First-principles data

Formula & Case & Method & Remark & Result \\
\hline
a-Al$_2$MgO$_4$ & interstitial copper (Cu$_\text{i}$) & DFT-HSE06 & this method failed its lab check; a learned potential made the glass; often metastable & standard deviation over sites of the transition level above valence band (+3/+2) 0.14 eV \\
a-Si$_{0.217}$C$_{0.783}$:H (8 at.% H, density 2.715 g/cm³) & - & r2SCAN+rVV10 & a learned potential made the glass & Cahill-Pohl minimum thermal conductivity at 300 K 1.8 W/(m K); Cahill-Pohl minimum thermal conductivity at high temperature 3.2 W/(m K); longitudinal speed of sound 11.3 km/s; transverse speed of sound 6.66 km/s \\